Calculated properties

clean, fully strained Si0.25Ge0.75(001)-2×1, lattice-matched in plane to Si (strain −3.0%), reaction AsH3(g) → AsH2* + H* (dissociative adsorption) at the two atoms of one dimer (bare Si and bare Si), surface cell area 2.36 nm² | r²SCAN+rVV10 (remark: one random arrangement of the alloy) | As-Si distance at the transition state (a bond that the reaction forms): 2.40 Å | H-Si distance at the transition state (a bond that the reaction forms): 2.12 Å | As-H distance at the transition state (a bond that the reaction breaks): 1.64 Å | lower bound on the transition state's imaginary frequency: 839 cm-1
H-covered Si(001)-2×1 with unrebonded SB steps, reaction AsH3(g) + H* → AsH2* + H2(g) (exchange with a surface group; the two bonds swap partners) at a surface Si atom at a step's edge, 4.73 nm² cell | r²SCAN+rVV10 | As-Si distance at the transition state (a bond that the reaction forms): 2.84 Å | H-H distance at the transition state (a bond that the reaction forms): 0.93 Å | As-H distance at the transition state (a bond that the reaction breaks): 1.86 Å | Si-H distance at the transition state (a bond that the reaction breaks): 1.85 Å | lower bound on the transition state's imaginary frequency: 857 cm-1